Compound & Space group & System & Functional & κph [W/m·K] & Isotopically pure κph [W/m·K] & Lattice thermal conductivity of a polycrystal with 100 nm grains [W/m·K] & Lattice thermal diffusivity (D_lat) [mm²/s] & Volumetric specific heat at constant volume [MJ/(m³ K)] & Heat-capacity-weighted anharmonic phonon linewidth as a percentage of frequency \\
\hline
barium iron scandium oxide (Ba2FeScO5) & P21/m, no. 11 & T = 300 K & r²SCAN+U & 2.9 & 2.9 & 2.3 & 1.3 & 2.23 & 3.4 \\
intermetallic MgTiIr2 & Fm-3m, no. 225 & T = 300 K & r²SCAN & 36 & 36 & 16 & 14 & 2.57 & 0.44 \\